Calculated properties

pair of neutral Fe and W atoms in vacuum, lowest state found, head-on (180° c.m. scattering), c.m. energies / scalar-relativistic PBE0 (remark: not checked against measurements; lacks spin-orbit coupling, which matters here) / internuclear separation at closest approach for E = 1 eV 1.711 Å / internuclear separation at closest approach for E = 3 eV 1.598 Å / internuclear separation at closest approach for E = 10 eV 1.430 Å / internuclear separation at closest approach for E = 30 eV 1.255 Å / internuclear separation at closest approach for E = 100 eV 1.041 Å
InGaZnO<sub>4</sub> in the amorphous phase, Zn atom (bonded to 5 O; 4.00 Å from the defect) at interstitial H (charge -1; as a hydroxyl; nearest metals Zn at 2.6 Å, Zn at 2.7 Å, In at 2.7 Å, Ga at 3.1 Å and Ga at 3.3 Å) / r²SCAN (remark: not checked against measurements; a learned potential made the glass; metals trap two of the electrons, and in HSE06 such forms are almost never as stable as charge +1; includes a lasting rearrangement of the glass; without the cell's charged background, about 0.2 eV higher per unit of positive charge; with the core hole its sign may differ) / initial-state Zn 1s core-level shift (CLS) from the mean Zn binding energy in the defect-free film 0.01 eV / defect-induced initial-state shift in the Zn 1s binding energy of the same atom 0.04 eV
bare tungsten(110), tetrakis(ethylmethylamido)hafnium adsorbed on a full inhibitor layer of acetylacetone (enol) (bound by Hacac → C5H7O2* + ½ H2; 2.7 per nm²), in-plane cell area 1.48 nm² / r2SCAN+rVV10 (remark: not checked against measurements) / adsorption energy for molecular (undissociated) adsorption, negative if favourable -0.90 eV
gaseous AlBr2, name: aluminium dibromide / ωB97X-D3(BJ) / centre-to-ligand Al–Br distance 2.255 Å / Br-Al-Br bond angle 118 °
silicon, complex formed by the vacancy and a H interstitial, charge -1, C3v symmetry, local vibrational mode: the 2nd highest of 2, a bend or wag of H across its bond to Si, 2-fold degenerate / HSE06 at r2SCAN's lattice (remark: the ground state's spin is unsure) / ω<sub>harm</sub> (64-site cell, 1 k-point) 597 cm-1
gas-phase ion-pair formation e⁻ + Ga(dmae) → Ga⁺ + dmae⁻ + e⁻, dmae: 2-dimethylaminoethoxo / CCSD(T)//ωB97X-D3(BJ) (remark: not checked against measurements) / 0 K thermochemical limit for the reaction 8.70 eV
gaseous WO(OMe), name: methoxooxotungsten / ωB97M-V//ωB97X-D3(BJ) (remark: not checked against measurements) / ionisation energy (vertical) 8.52 eV / vertical electron affinity 1.44 eV
CaF2-type nickel disilicide, geometry optimized at the r²SCAN level / LAK + Boltzmann transport with a constant mean free path (remark: the same calculation in r2SCAN missed its lab check; the mean Hall coefficient's sign depends on the scattering that is assumed) / initial slope dρ_H/dB of the ordinary Hall resistivity at 295 K (negative if electron-like) -0.719 ×10⁻¹⁰ m³/C
cobalt disilicide (space group Fm-3m, cubic), Pt substituting for Si, rich conditions defined by equilibrium with the elemental solids or by vacancy formation energies falling to zero, other intermetallic or compound phases disregarded / RPBE on r2SCAN geometries (remark: not checked against measurements) / solution energy of Pt under Co-rich conditions, relative to bulk Pt 0.23 eV / solution energy of Pt under Si-rich conditions, relative to bulk Pt 0.85 eV
adsorption system of CO on hydroxylated In<sub>2</sub>O<sub>3</sub>(111) (bixbyite), 3.4 bridging OH nm^-2, non-dissociative adsorption, θ = 0.56 nm⁻² / RPBE-D3//r2SCAN+rVV10 (remark: not checked against measurements; at best metastable, as a reacted form is lower in r2SCAN+rVV10; a bond of the surface opens) / adsorption energy, negative when adsorption is favourable 0.15 eV
electron-impact fragmentation of WCl<sub>3</sub>Br<sub>2</sub> gas into the cation WCl<sub>2</sub>Br<sub>2</sub>⁺ and the atomic anion Cl⁻ / r2SCAN-D4//ωB97X-D3(BJ) (remark: not checked against measurements) / 0 K thermochemical limit for the reaction 7.08 eV
gas-phase ion-pair formation e⁻ + Ge(NMe2) → Ge⁺ + NMe2⁻ + e⁻ / ωB97M-V//ωB97X-D3(BJ) (remark: not checked against measurements) / 0 K thermochemical limit for the reaction 10.32 eV
m-hafnium oxide, Ta substituting for Hf, charge state +1 / r²SCAN / Q_O (Bader, single atom at r = 1.9 Å from the defect centre) -1.25 e / Q_O (Bader, single atom at r = 2.0 Å from the defect centre) -1.25 e / q<sub>Bader</sub>(O) averaged over 3 atoms 2.1 Å from the defect center -1.30 e / q<sub>Bader</sub>(O) averaged over 2 atoms 2.2 Å from the defect center -1.33 e / Q_Hf (Bader, single atom at r = 3.3 Å from the defect centre) 2.65 e / q<sub>Bader</sub>(Hf) averaged over 3 atoms 3.4 Å from the defect center 2.65 e
N-for-O substitution in amorphous In-Ga oxide with 1 In to every 1 Ga, on a threefold O site with Ga (1.90, 1.92 Å) and In (2.24 Å) neighbors in the defect-free host, Fermi energy at the conduction band edge, with respect to ½N<sub>2</sub> and ½O<sub>2</sub> / r²SCAN (remark: a learned potential made the glass; not checked against measurements, and a related check on crystals missed; one site in one model; may include the glass's own relaxation; includes a lasting rearrangement of the glass) / energy of formation for charge state +1 4.94 eV
GaN (P63mc) with Cd on 2.08% of the Ga sites (9.2×10²⁰ cm⁻³), periodic array of neutral dopants, at the undoped r2SCAN lattice, no spin-orbit coupling / LAK on r2SCAN geometries (remark: not checked against measurements) / number of free holes per dopant atom 1
substrate-free film of 6 cation layers cut parallel to (10-10) from a wurtzite-type ZnO crystal (P63mc), 2×1 slab, coverage of 1 H<sub>2</sub>O per 34 Å² on each face / r2SCAN+rVV10 (remark: not checked against measurements; sensitive to the arrangement of H; the k-mesh can miss a band edge) / average ionization potential of the two surfaces 5.91 eV / electron affinity χ (two-surface average) 4.44 eV / computed E<sub>gap</sub> (counting any surface states) 1.5 eV